Simulation summary

We ran GGA-PBEsol on the neutral point defect Va_Hf (site 2 of 2) in C₅Hf₄V (I4/mmm) (50-atom cell) and found that its density of states within about 0.4 eV of the Fermi energy is 0.319 states/eV per atom.

When the point defect Ni_Mn in AgAu₄Mn (P4/mmm) (1 in 4) is calculated with r²SCAN (remark: not the ground state), the density of states within about 0.4 eV of the Fermi energy is 0.313 states/eV per atom, the spin polarization near the Fermi level is -18.55 %, the cell spin magnetic moment is 13.84 μ_B and the maximum local spin moment is 4.339 μ_B.

When cobalt diselenide (Fd3̄m) is calculated with LDA, the density of states within about 0.4 eV of the Fermi energy is 0.722 states/eV per atom.

When the neutral point defect Zr_Al (site 2 of 3) in Al₈NiZr₂ (P4/mmm) (44-atom cell) is calculated with r2SCAN+rVV10, the density of states within about 0.4 eV of the Fermi energy is 0.349 states/eV per atom.

We ran GGA-PBEsol on the point defect Al_Pt (site 1 of 4) in Pd₂Pt₉Ru (P4/mmm) (1 in 18) and found that its density of states within about 0.4 eV of the Fermi energy is 1.247 states/eV per atom.

When Al₄As₅In₄N₂P (Cm) is calculated with GGA-PBEsol, the density of states within about 0.4 eV of the Fermi energy is 0.160 states/eV per atom and the mixing enthalpy with respect to Amm2 In₂Al₂NAs₃ and Amm2 In₂Al₂NP₃ is 3.152 meV per atom.

We ran GGA-PBEsol on the point defect Al_B in dinickel boride (I4/mcm) (12.5% Al) and found that its density of states within about 0.4 eV of the Fermi energy is 0.675 states/eV per atom.

When Cu₃Pd₇ (C2/m) is calculated with SOGGA, the density of states within about 0.4 eV of the Fermi energy is 1.083 states/eV per atom.

When Ba₂Ga₄SnZn₃ (P4̄m2) is calculated with SOGGA, the density of states within about 0.4 eV of the Fermi energy is 0.368 states/eV per atom.

We ran HSE on the point defect Zn_Pd in Al₅Pd (I4/mcm) (1 in 8) and found that its density of states within about 0.4 eV of the Fermi energy is 0.217 states/eV per atom.

We ran OFR2 on the neutral point defect Vac_Se in S₃Sc₄Se (Pm3̄m) (32-atom cell) and found that its density of states within about 0.4 eV of the Fermi energy is 0.607 states/eV per atom.

We ran r²SCAN on the neutral point defect Vac_Ti (site 4 of 4) in C₂HfN₃Ti₄ (R3m) (40-atom cell) and found that its density of states within about 0.4 eV of the Fermi energy is 0.274 states/eV per atom.

When the neutral point defect Hᵢ in PtS₄Se₃Y₈ (R3̄m) (32-atom cell) is calculated with GGA-PBEsol, the density of states within about 0.4 eV of the Fermi energy is 0.424 states/eV per atom.

When CoPtZr₄ (P4/mcc) is calculated with GGA-PBEsol, the density of states within about 0.4 eV of the Fermi energy is 1.157 states/eV per atom, the Hill-averaged shear modulus GH is 33.65 GPa, the polycrystalline Young's modulus (Hill) is 93.52 GPa, the single-crystal elastic constant C11 is 194.0 GPa, the single-crystal elastic constant C12 is 150.3 GPa and the single-crystal elastic constant C13 is 91.52 GPa.

When La3B2N4 (Immm) is calculated with BEEF-vdW, the density of states within about 0.4 eV of the Fermi energy is 0.163 states/eV per atom.

We ran HSE on the neutral point defect Vac_Sr (next to 12 Rh and 4 Sr) in CaRh₈Sr₃ (Cm) (36-atom cell) (remark: doubtful: the average over energy may be far from the value at the Fermi level itself, and can even change the other way) and found that its density of states within about 0.4 eV of the Fermi energy is 0.581 states/eV per atom.

We ran r²SCAN on the point defect Si_C in CMgScZr₂ (P4/mmm) (1 in 6) and found that its density of states within about 0.4 eV of the Fermi energy is 0.636 states/eV per atom.

When IrRhSn (Pnma) is calculated with GGA-PBEsol, the density of states within about 0.4 eV of the Fermi energy is 0.650 states/eV per atom, the Hill-averaged shear modulus GH is 77.22 GPa, the polycrystalline Young's modulus (Hill) is 208.0 GPa, the mixing enthalpy with respect to Pnma Rh₂Sn and Pnma Ir₂Sn is 4.565 meV per atom, the Poisson's ratio (Voigt–Reuss–Hill average) is 0.347 and the longitudinal sound velocity vl (polycrystalline) is 4.746 km/s.

We ran HSE12s on InNbTi₂ (Fm3̄m) and found that its density of states within about 0.4 eV of the Fermi energy is 0.744 states/eV per atom.

We ran r²SCAN on a neutral Cr vacancy in W3Cr2N5 (P-6m2) (40-atom cell) (remark: doubtful: the cells may be in different spin or electronic states, so their differences needn't come from the stated change) and found that its density of states within about 0.4 eV of the Fermi energy is 0.426 states/eV per atom.

We ran PBEsol+D3 on AsCuSr (P6̄m2) and found that its density of states within about 0.4 eV of the Fermi energy is 0.242 states/eV per atom.

When the neutral point defect Vac_Ca (site 1 of 2) in Ca₄HfN₈Nb₃ (R3̄m) (32-atom cell) is calculated with r²SCAN, the density of states within about 0.4 eV of the Fermi energy is 0.245 states/eV per atom.

We ran mBEEF on Pt2Co3Cu3 (C222) (remark: doubtful: the cell isn't fully relaxed) and found that its density of states within about 0.4 eV of the Fermi energy is 0.636 states/eV per atom, its spin polarization near the Fermi level is -54.33 % and its maximum local spin moment is 2.108 μ_B.

When Cu₉Zn₂Zr (C2/m) is calculated with r²SCAN, the density of states within about 0.4 eV of the Fermi energy is 0.465 states/eV per atom.